Calculated properties

compound  system  method  remark  result
N_O in a-InGaZnO4 (cooling rate 270 K/ps)  E_F at CBM, vs. ½N2 and ½O2, original O-site coordination: 1 Ga (1.82 Å) + 2 In (2.13, 2.18 Å)  r2SCAN  a learned potential made the glass; not checked against measurements, and a related check on crystals missed; a single hole may be bound too weakly; one site in one model  E^f (q = 0) 4.46 eV
SiH3 adsorbed on Ru(10-11)  -  r2SCAN+rVV10//rev-vdW-DF2  the same calculation in rev-vdW-DF2 missed its lab check; some starts fell apart, so it may be short-lived  formation energy with SiH4(g) and H2(g) as reference states -2.95 eV